First-principles data

formula & system & method & Wiberg bond order (WBO) of the silicon–germanium bond to the leaving group & IAO partial charge of the central Si [e] & IAO charge q(Ge) of the leaving atom [e] & WBI(Si–F, new bond) \\
\hline
first intermediate on the reaction path for Si–Ge cleavage by HF2⁻(aq) in SiGe modeled as the SiH2(GeH3)-GeH3 cluster & 6 further explicit waters, etchant at 1 mol/L, associative path; at this point: adduct & ωB97M-V/SMD//B3LYP-D4 & 0.82 & 0.54 & 0.05 & 0.24 \\